DFT results

We ran RPBE on interfacial B in the Mo(110)/Si$_3$N$_4$(0001) coincidence interface (beta polymorph of Si$_3$N$_4$) (area per solute 1.05 nm², supercell with 15:2 surface cells, rotation angle 19.5°, in-plane strains in Si$_3$N$_4$ of 3.6% and 1.5%) (remark: not checked against measurements; an idealized interface, with no sites tried inside the Si3N4) and found that its segregation energy at the most stable site, relative to an interstitial site in bulk Mo (negative = favorable segregation) is -1.83 eV.